First-principles data

crystal  case  method  remark  result
a-InZnO (In:Zn = 2:1)  O atom (neighbours Zn at 1.96 Å (which has 4 O), In at 2.10 Å (6 O), In at 2.22 Å (5 O); 2.36 Å from the defect) at an O vacancy with one H 4.4 Å away (charge -1; as H on metal; the missing O was bonded to 2 In and 2 Zn; the metals nearest to the vacant site are In at 1.8 Å, In at 2.0 Å, Zn at 2.2 Å, Zn at 3.2 Å and In at 3.5 Å)  r2SCAN ΔSCF  not checked against measurements; a learned potential made the glass; the structure isn't a minimum in HSE06; it may ionize in a larger cell; metals trap two of the electrons, and in HSE06 such forms are almost never as stable as charge +1; without the cell's charged background, about 0.2 eV higher per unit of positive charge  core-electron binding energy shift ΔCEBE of O 1s from the O mean in the defect-free film -1.08 eV
a-GaZnO (Ga:Zn = 2:1)  O atom (bonded to 2 Ga and 1 Zn; 3.89 Å from the defect) at interstitial H (charge +1; as a hydroxyl; nearest metals Ga at 2.3 Å, Ga at 2.4 Å, Ga at 2.6 Å, Zn at 2.6 Å and Zn at 3.0 Å)  r2SCAN  not checked against measurements; a learned potential made the glass; without the cell's charged background, about 0.2 eV higher per unit of positive charge; with the core hole its sign may differ  O 1s XPS binding energy shift (initial-state approximation) referenced to the mean of all O sites in the defect-free film 0.21 eV; initial-state contribution to the O 1s binding energy shift, referenced to the same atom with no defect present 0.46 eV